{"compound": "amorphous SiO2 surface bearing 4.1 OH groups per nm²", "system": "reaction O-H* + Hf(NMe2)4 → O-Hf(NMe2)3* + HNMe2 (Hf(NMe2)4 = tetrakis(dimethylamido)hafnium) at a full inhibitor layer of butyl(dimethylamino)dimethylsilane (bound by SiMe2(nBu)(NMe2) + H* → SiC6H15* + C2H7N; 2.1 per nm²), 1.45 nm² cell, gas at 10 Pa", "method": "transition-state theory on rev-vdW-DF2//r2SCAN+rVV10", "remark": "not checked against measurements; from a constrained structure, not a true saddle; one patch of a glass that a learned potential made; the slab has a lower form; the true top may be higher; with estimated vibrations", "Arrhenius activation energy at 250 °C, relative to the adsorbed state [eV]": 1.27, "decadic logarithm of the rate coefficient in s⁻¹ for reaction out of the adsorbed state at 250 °C": -2.4, "log kb (base 10, backward reaction, s⁻¹) at 250 °C": 2.1, "log10 of the reaction probability per impingement at T = 250 °C": -14.9}